DFT results

Compound & Space group & System & Method & Remark & Valence band maximum below the vacuum level [eV] \\
\hline
RbCsO & R3m, #160 & (11$\bar{2}$0) slab, film thickness 4.1 Å & HSE06 & - & 2.5 \\
VLaO$_4$ & I4$_1$/a, #88 & (001) slab, film thickness 11.9 Å & LDA & - & 7.1 \\
In4P3As & R3m & (11-20) surface, 6.3 Å film & HSE06 & - & 5.5 \\
CrCs$_2$F$_6$ & - & slab model of the (110) surface, t ≈ 13 Å, outermost F atoms replaced with H & PBEsol & doubtful: the smearing may have much effect on the result & 5.0 \\
CdZnTe2 & Pmc21 & (110) surface, 7.7 Å film & HSE06 & - & 5.8 \\
KAuCl2 (100) & #12 & 8.1 Å film & r2SCAN & - & 6.7 \\
Ba$_2$SiO$_4$ & P2$_1$/m, #11 & (010) slab, film thickness 11.4 Å & PBEsol & - & 5.3 \\
ordered Cd$_{0.2}$Zn$_{0.8}$S$_{0.4}$Se$_{0.6}$ & R3m, #160 & (11$\bar{2}$0) slab, film thickness 7.9 Å & PBEsol & - & 5.8 \\